DFT results

| crystal | symmetry | system | theory | volume [A^3/atom] |
|---|---|---|---|---|
| CsUO3Br | P21/m | - | r²SCAN | 24.4 |
| IrCo2Cu2Al | Imm2 | at 12 GPa | PET-OMat-S (machine-learned potential) | 11.8 |
| hexagonal In3AlB8 | P6/mmm | - | r²SCAN | 11.5 |
| C10H18Br2N4Se2Sn | P-1 | - | rVV10 | 11.5 |